compound, symmetry, theory, result
Sc₂CF₂, P2₁/m, r²SCAN+rVV10, E_form -2.7 eV/atom
ZnAl2Sb2Te, Imm2, a fit to the RPA's screening (on r²SCAN's bands), inverse screening length μ 1.14 Å⁻¹
FeK₃As₂, Ibam, DFT (r2SCAN), magnetic moment 0.0 μ_B/atom
LiCuMnS2, Fdd2, hybrid DFT (HSE06), volume per atom 18 Å³ per atom
SnPdF₆, Fm3̄m, DFT (r2SCAN), largest atom-resolved magnetic moment 1.46 μB; magnetization 0.00 T; magnetic energy difference ΔE = E_other − EFM (lowest-energy other order) -35.8 meV per magnetic atom
GaRe₂, I4/mmm, DFT-PBE, E_form 0.0 eV/atom
Cs₂B₆H₆, Fm3̄m, DFT (r2SCAN), E_form -0.4 eV/atom
SnFeAg₂Se₄, I4̄2m, DFT (r2SCAN), crystal density 5.58 g/cm³; E_hull (compound itself excluded from the hull) 17 meV/atom; atomisation energy per atom 3.28 eV/atom
KLaC₂O₆, Pmc2₁, DFT-PBE, magnetic moment 0.0 μ_B/atom
MoFeO₄Br, Imm2, r²SCAN+U, E_form -1.6 eV/atom
Rb₂GeO₃, P1̄, r²SCAN+U, E_form -1.9 eV/atom
CoTl₂F₅, P4/mmm, r²SCAN+U, volume per atom 19 Å³ per atom